First-principles data

Calculations on LaScAl2O6 [P-3m1] (biaxially strained by +0.5% in the (10-10) plane) with DFT-PBE yield a hole mass (harmonic mean over directions) of 1.725 m_e, an energy relative to the unstrained cell of 0.400 meV/atom and a mean in-plane stress, positive in tension of 1.078 GPa.

Calculations on tetragonal perovskite PTO (biaxially strained by +1.6% in the (001) plane) with DFT-PBEsol yield an energy relative to the unstrained cell of 3.409 meV/atom and a mean in-plane stress, positive in tension of 2.917 GPa.